First-principles data

In5N2PAs2 (R3m) | DFT-LDA (remark: doubtful: it includes the strain energy of another functional's geometry) | formation energy -0.01 eV/atom
Hf₃C₂P (P3̄m1, trigonal) | r2SCAN meta-GGA | formation energy -1.21 eV/atom
VGa (Cmmm, orthorhombic) | RPA@r²SCAN | formation energy -0.26 eV/atom
In₄P₃Sb (Amm2, orthorhombic) | r2SCAN meta-GGA | formation energy -0.29 eV/atom
W₄Ag (I4/m, tetragonal) | PET-OMAD-S (machine-learned potential) | formation energy 0.42 eV/atom
Sc2Ni2Ge (Immm) | DFT (PBEsol) | formation energy -0.70 eV/atom
Y4ScAl5 (P4/mmm) | r²SCAN+rVV10 | formation energy -0.47 eV/atom
SrPt3Si2 (P6/mmm) | revTPSS | formation energy -0.84 eV/atom
Ba3Zn3SbAs2H3 (R3) | r²SCAN+SOC | formation energy -0.85 eV/atom
Sc2InAlC (P4/mmm) | PET-OMAD-S (machine-learned potential) | formation energy -0.53 eV/atom
SrCaO₄ (C2, monoclinic) | HSE06 hybrid DFT | formation energy -1.99 eV/atom
FeInF₆ (R3̄, rhombohedral) | HSE06 hybrid DFT (remark: not the ground state) | formation energy -2.67 eV/atom
RuCu₂Al₃ (P4/mmm, tetragonal) | MS1 | formation energy -0.51 eV/atom
Y₂AuIn (P4/mmm, tetragonal) | BEEF-vdW | formation energy -0.66 eV/atom
Ag₂HgSnS₄ (I4̄2m, tetragonal) | DFT-LDA (remark: doubtful: it includes the strain energy of another functional's geometry) | formation energy -0.28 eV/atom
La2Co3Ge (R-3m) | rSCAN (remark: doubtful: it includes the strain energy of another functional's geometry) | formation energy -0.12 eV/atom
ScNb2Si (P4/mmm) | DFT (PBEsol) | formation energy -0.30 eV/atom
Ti₄PtLi (P4/mmm, tetragonal) | HSE06 hybrid DFT (remark: doubtful: it relaxed to a cell whose proportions differ from the given one's by over 8%) | formation energy -0.29 eV/atom
K₄NiP₂S₈ (P1̄, triclinic) | HSE06 hybrid DFT | formation energy -0.97 eV/atom
VN2F4 (P-1) | r²SCAN+D3(BJ) | formation energy -2.17 eV/atom
TiTaWAg (P4mm, tetragonal) | DFT (PBEsol) | formation energy 0.06 eV/atom
Nb₂PtAl₃ (P3m1, trigonal) | r²SCAN+SOC | formation energy -0.26 eV/atom
YAlF₆ (Fm3̄m, cubic) | HSE06 hybrid DFT | formation energy -4.04 eV/atom
AgBiO₂ (C2/m, monoclinic) | r2SCAN meta-GGA | formation energy -0.81 eV/atom